{"formula": "TiSi2O6", "sg": "#5", "case": "+1% biaxial strain parallel to (100)", "xc": "PBE", "calculated energy band gap [eV]": 4.28}
{"formula": "TaW3Ag", "sg": "#8", "case": "[001] axis strained uniaxially by +2%", "xc": "PET-OMAD-S (machine-learned potential)", "average volume per atom [Å³/atom]": 16.3}
{"formula": "ordered Si2.5Ge0.5N4", "sg": "#6", "case": "+3% biaxial strain parallel to (001)", "xc": "PBE", "average volume per atom [Å³/atom]": 11.4}
{"formula": "Ba4Zr3PbO12", "sg": "#229", "xc": "HSE06@PBE", "calculated energy band gap [eV]": 4.26}